Simulation summary

Be5Sc (space group P6/mmm); r2SCAN meta-GGA; mass density: 2.387 g cm⁻³; mean NN distance: 2.262 Å; length of lattice vector a: 4.537 Å; lattice parameter c: 3.513 Å; average of the 18 shortest interatomic distances from the Sc site: 2.786 Å [observed: density 2.381 g/cm³ (X-ray density), a = 4.55, c = 3.5 Å (CaCu5 type)]